DFT results

When the (11-20) surface plane of hexagonal NbRuGe [P-6m2, no. 187] (slab thickness = 8.5 Å) is calculated with DFT (r2SCAN), the work function is 4.4 eV.
When aluminum on the copper site in monoclinic RaCuB2O5 [C2, no. 5] (Al doping level: 12.5%) is calculated with hybrid DFT (HSE06) (remark: doubtful: the k-mesh, or the interpolation on it, may be too coarse), the calculated gap between filled and empty levels is 0.033 eV.
When a neutral sulfur vacancy (site 1 of 2) in orthorhombic Cd5S3Se2 [Immm, no. 71] (30-atom simulation cell) is calculated with DFT (r2SCAN), the mean outward shift of the defect site's first shell of neighbours is 0.130 Å and the largest shift of a host atom is 0.161 Å.
When a neutral barium vacancy (site 1 of 2) in trigonal Ba3CaSn2O9 [P-3m1, no. 164] (30-atom simulation cell) is calculated with r2SCAN+D3(BJ), the density of states within about 0.4 eV of the Fermi level is 0.943 states/eV per atom.
We ran DFT (r2SCAN) on neutral antisite mercury on the cadmium sublattice (next to 2 S and 2 Te) in orthorhombic Cd2Hg2STe3 [Pmm2, no. 25] (32-atom supercell, elemental reference states) and found that its formation energy is 0.9 eV.
We ran r2SCAN+rVV10 on a neutral cesium interstitial in orthorhombic CsLiCu2Br4 [I222, no. 23] (32-atom simulation cell) and found that its calculated widest gap near the Fermi level is 2.353 eV and its calculated gap between filled and empty levels is 0.000 eV.
We ran rev-vdW-DF2 on the (110) surface plane of tetragonal Mg4ZnSn3 [P4/mmm, no. 123] (slab thickness = 9.1 Å) (remark: doubtful: it includes the strain energy of another functional's geometry) and found that its surface energy is 0.6 J/m2.
We ran r2SCAN+D3(BJ)+SOC on Zn substituting for Ga (site 3 of 4) in Ga4AlP2Sb3 [R3m] (1 in 16) (remark: doubtful: it includes the strain energy of another functional's geometry) and found that its substitution energy is 0.1 eV.
We ran hybrid DFT (HSE06) on manganese on the vanadium site (site 1 of 2) in rhombohedral V4Mo3 [R-3m, no. 166] (substituted fraction x = 1/16) and found that its substitution energy is 1.6 eV.
We ran MACE-MPA-0 (machine-learned potential) on Rh substituting for Ge in chalcopyrite ZnGeP2 [I-42d] (1 in 10) and found that its substitution energy is 0.0 eV.
We ran EAM (force field) on MgAgCu2 [I-4m2] and found that its lowest optical phonon at the zone centre (negative if imaginary) is 103.9 cm⁻¹.
When copper on the cobalt site in cubic CoPt3 [Pm-3m, no. 221] (substituted fraction x = 1/8) is calculated with rev-vdW-DF2 (remark: doubtful: it includes the strain energy of another functional's geometry), the substitution energy is -0.3 eV.